## MgPd<sub>14</sub>Pt (P4/mmm, tetragonal)
r²SCAN results
modulus of elasticity in shear: 57 GPa
Young's modulus of elasticity: 155 GPa

## YRh<sub>3</sub>B<sub>2</sub> (P6/mmm, hexagonal)
r²SCAN+rVV10 results
modulus of elasticity in shear: 117 GPa
Young's modulus of elasticity: 301 GPa

## CaSnGeO<sub>5</sub> (P-1, triclinic)
r²SCAN results
modulus of elasticity in shear: 56.2 GPa
Young's modulus of elasticity: 145 GPa

## ZrVIr (Amm2)
r²SCAN results
modulus of elasticity in shear: 89 GPa
Young's modulus of elasticity: 235 GPa